[r²SCAN] BiMg2ScO6 (R3): density = 5.70 g/cm³, energy above competing phases = 26 meV/atom, cohesive energy = 5.14 eV/atom
[r²SCAN] hexagonal HfCu2 (P6/mmm): density = 11.48 g/cm³, energy above competing phases = 41 meV/atom, cohesive energy = 4.88 eV/atom, states at Fermi level = 0.41 per eV per atom
[r²SCAN] AlB2-type ZrB2(10-11) surface: work function = 4.09 eV; vs experiment: ZrB2 (P6/mmm): work function = 3.74 eV (298 K)
[the study of adsorption in HSE06+D4 (starting from r2SCAN+D4's structures)] monoclinic PtAlGeIrTe2(100) surface (P21/c), slab: large: adsorption energy of CO by HSE06+D4 = -1.19 eV
[r²SCAN] trigonal Cu2InGaO4 (P-3m1): formation energy = -1.36 eV/atom
[r2SCAN+rVV10] trigonal Cs4Zr5O12(0001) surface (P-3m1): ionization energy = 4.16 eV
[r²SCAN] rhombohedral ZnHfZrN3 (R3m): volume = 13.1 Å³/atom
[r²SCAN] monoclinic PdAsO4 (P2/m): shear modulus = 83 GPa, Young's modulus = 214 GPa
[HSEsol] tetragonal Cu2BeSiTe4 (I-4): calculated band gap = 1.44 eV
[r²SCAN] orthorhombic ZnBeO2 (Pmc21): volume = 9.1 Å³/atom
[the study of a defect (r2SCAN, against HSE06's band edges, with one trapped carrier's self-interaction removed)] cubic Dy2O3, calcium dopant on a dysprosium site (Ca_Dy): dopant's formation energy in mid-gap = -0.21 eV
[HSE] CuPS2 (C2/c): calculated band gap = 1.92 eV
[r2SCAN+rVV10] orthorhombic CsRbPdGe2(101) surface (Pmma): surface energy = 0.30 J/m2
[r²SCAN] orthorhombic Ta2WC2 (Pnma): volume = 12.3 Å³/atom
[r²SCAN] monoclinic Na2Sr4(O2)5 (C2/m): formation energy = -1.81 eV/atom
[r²SCAN] ZnAlVO5 (Pnnm): electron self-trapping energy = 0.71 eV, depth of the self-trapped electron's level = 1.57 eV, self-trapping energy of an electron on a metal or metalloid = 0.71 eV
[r2SCAN, without spin-orbit coupling, over all directions] BeGeO3 (P63cm): mean electron effective mass = 0.41 m_e
[r2SCAN+rVV10] hexagonal CuGa (P63/mmc): bulk modulus = 119 GPa
[r²SCAN] orthorhombic MgIr3Ge2(001) surface (Pnma) (remark: on (001), O next to Mg, H to Ir): barrier to splitting adsorbed H2O in r2SCAN = 0.37 eV, transition-state energy for splitting H2O in r2SCAN = -0.49 eV
[r2SCAN+U+rVV10] trigonal Ni4TiGeRe4Te2O28 (P312): volume = 12.7 Å³/atom
[r²SCAN] tetragonal ThAgAsO (P4/mmm): formation energy = -1.98 eV/atom
[r2SCAN+rVV10] tetragonal La3SiTe2 (I4/mmm): net magnetic moment = 0.00 μB/atom
[r²SCAN] orthorhombic ThNi (Cmcm): bulk modulus = 82 GPa
[r2SCAN+rVV10] tetragonal Sr4LaBiTe4 (I4/m), neutral vacant tellurium site (Va_Te): change of the net moment by a vacancy = 0.00 μB
[an optimally tuned hybrid (PBE-based)] orthorhombic BeGa2SiN4 (Pna21): tuned share of exact exchange at short range = 26.3 %, spread of the Wannier function that it's tuned on = 1.40 Å²
[HSE] orthorhombic AgCuTh2N2Se2 (Pccm): net magnetic moment = 0.00 μB/atom
[r²SCAN] BeAl35C26As (Cm): net magnetic moment = 0.00 μB/atom
[r²SCAN] orthorhombic Cu6PtO8(011) surface (Immm): surface energy = 0.90 J/m2
[r²SCAN] hexagonal Re2B2C (P63/mmc), rich: C: surface energy of the lowest termination of the easiest face at the C-rich limit = 3.38 J/m², work function of the lowest termination of the easiest face at the C-rich limit = 5.14 eV
[r²SCAN] cubic KAu3Te4 (Pm-3n): shear modulus = 8 GPa, Young's modulus = 24 GPa
[r²SCAN] monoclinic Ba2SrIrO6 (C2/m): largest atomic moment = 1.17 μB, magnetisation = 0.00 T, lead of parallel spins over the best other order = -39 meV per magnetic atom
[r2SCAN+U] monoclinic KLiMnAs2O6 (P21): formation energy = -1.83 eV/atom